DFT results

With TPSS, we obtain for orthorhombic SRO a density of states N(E) averaged over approximately E_F ± 0.4 eV of 0.848 states/eV per atom.
With PBE+D3(BJ), we obtain for InBNAs (P-6m2) a theoretical density of 4.957 g/cm³, a mean nearest-neighbour distance of 2.011 Å, a lattice constant a of 3.483 Å, a c-axis lattice parameter of 6.840 Å and a mean distance d_avg of the 3 nearest atoms from the In site of 2.011 Å.
Calculations on Sr2PbTiO6 (Fm-3m) with r2SCAN yield a formation energy per atom of -2.66 eV/atom.
Calculations on AuCr2FeO4 (C2/m) with PBE yield a density of states N(E) averaged over approximately E_F ± 0.2 eV of 0.337 states/eV per atom, a spin polarisation in the vicinity of the Fermi level of -98.08 % and a highest spin magnetic moment among all atomic sites of 2.754 Bohr magnetons.
With rev-vdW-DF2, we obtain for Li2Ag (R3m) a volume per atom of 17.6 Å³ per atom.
With PBE, we obtain for β-NiZn (Pm-3m) (keeping the NiMn lattice) a net magnetization of 0.00 μ_B/atom.
Calculations on K6NbVSe8 (R3) with PBE yield a formation energy per atom of -1.09 eV/atom.
Calculations on KYOS (Pmm2) with PBEsol (remark: without LO-TO splitting) yield an ω_max(Γ) of 425 cm^-1.
Calculations on SiSn (F-43m) (-1% uniaxial strain along [111]) with PBE (remark: without LO-TO splitting) yield an ω_max(Γ) of 339 cm^-1.
With PBE, we obtain for lanthanum hexaboride (LaB6) (Pm-3m) a density of states N(E) averaged over approximately E_F ± 0.2 eV of 0.133 states/eV per atom.
With PBEsol, we obtain for ordered Al0.5Ga0.5P0.25As0.75 (Pm) a frequency of the lowest Γ-point optical mode (negative values denote imaginary frequencies) of 76.43 cm^-1.
Calculations on YAg4In (F-43m) (-1.5% isotropic strain within the (001) plane) with PET-MAD-S 1.6 (machine-learned potential) yield a volume per atom of 19.8 Å³ per atom.
With PBEsol, we obtain for MgZn2Te3 (P6_3mc) (keeping the CdZn2Te3 lattice) a frequency of the lowest Γ-point optical mode (negative values denote imaginary frequencies) of 19.98 cm^-1.
Calculations on TaGe (P6_3/mmc) with PBE yield a theoretical density of 9.471 g/cm³, a mean nearest-neighbour distance of 2.558 Å, a lattice constant a of 4.480 Å, a c-axis lattice parameter of 5.117 Å and a mean distance d_avg of the 4 nearest atoms from the Ta site of 2.572 Å.
With MACE-MPA-0 (machine-learned potential), we obtain for LaLuAl2O6 (P4/mmm) a formation energy per atom of -3.37 eV/atom.
With PBE, we obtain for CuAu-ordered In0.5Ga0.5Sb (P-4m2) a frequency of the lowest Γ-point optical mode (negative values denote imaginary frequencies) of 42.53 cm^-1.